First-principles data

Task: estimate the optB88-vdW result for the neutral H interstitial (Hᵢ) in Sr₆AgIn (C2/m) (32-atom simulation cell, with respect to the elemental phases) (remark: doubtful: it includes the strain energy of another functional's geometry).
Answer: ΔEf -0.82 eV

Q: What does SCAN+rVV10 give for BaMg₃ (P6₃/mmc)?
A: The density of states N(E) averaged over approximately EF ± 0.2 eV is 0.962 states/eV per atom.

Task: estimate the OFR2 result for the (010) surface plane of Ga₄BNP₄ (Cm) (film thickness 7.2 Å).
Answer: ionization potential (IP) 5.11 eV

Q: What does DFT-r2SCAN give for the (001) surface of Na2IrO4 (C2/m) (15.7 Å film)?
A: The surface energy σ is 0.44 J/m².